First-principles data

## (010) Tb3GaO6 surface in Cmc21, 2 O termination above O, from the bulk band edges
HSE06 results
remark: 4f levels left out
valence band maximum below the vacuum level: 7.7 eV

## AgGaP2Se6 in P-31c, vacancy on the Ga sublattice
r2SCAN+rVV10 with HSE06 band edges results
remark: further charges may be stable
unpaired electron count at charge -1: 2
unpaired electron count at charge -2: 1

## ZnInGaO4 in R3m, Au substituting for Zn
r2SCAN with HSE06 band edges results
(+2/+1) level relative to the valence band maximum: 0.69 eV
(+2/+1) level's depth below the conduction band minimum: 2.32 eV
(+1/0) level relative to the valence band maximum: 2.04 eV
(+1/0) level's depth below the conduction band minimum: 0.96 eV
(0/-1) level relative to the valence band maximum: 2.43 eV
(0/-1) level's depth below the conduction band minimum: 0.58 eV

## khatyrkite (CuAl2), isolated V solute atom
r2SCAN results
remark: it replaces Al; with a chemical potential of 0.0 eV for the replaced atom
solution energy E_sol (elemental solute reference): 0.29 eV

## (111) PbFCl-type LaSF surface, La termination above S, from the bulk band edges
HSE06 results
valence band maximum below the vacuum level: 5.0 eV

## SrPd2P2 in I4/mmm, (101) surface, ending in half a plane of Sr over Pd
r2SCAN results
surface energy σ: 0.9 J/m2

## Mg4P6N12S in I-43m, S vacancy
r2SCAN with HSE06 band edges results
remark: further charges may be stable
ZPL (e⁻ capture at q = +1): 3.67 eV
relaxation energy for electron capture in charge state +1: 0.98 eV
mean phonon energy ħω for electron capture at q = +1: 44 meV
lower limit on the Huang–Rhys factor for electron capture by a center of charge +1: 22.1
classical CC-diagram barrier to nonradiative electron trapping by a defect of charge +1: 1.84 eV
peak photon energy emitted if electron capture by the +1 charge state is radiative: 2.69 eV

## Y2CuFeO6 in P21/c, (11-3) surface, ending in O over 3 O
r2SCAN+U results
calculated energy gap at the surface: 0.30 eV